Computed values

At the HSE06 hybrid DFT level, Mn2(BF4)F3 (space group C2) shows a calculated band gap of 5.65 eV.
At the r²SCAN+U level, F6MoRh (space group R-3, rhombohedral) shows a calculated band gap of 1.70 eV.
At the r²SCANh level, CuLiO (space group I4/mmm, tetragonal) shows a calculated band gap of 2.15 eV.
At the HSE06+D3 level, S3Sb2 (space group Cm, monoclinic) shows a calculated band gap of 0.72 eV. Experimentally, S3Sb2 (antimonite, Pnma) has a band gap of 1.7 eV.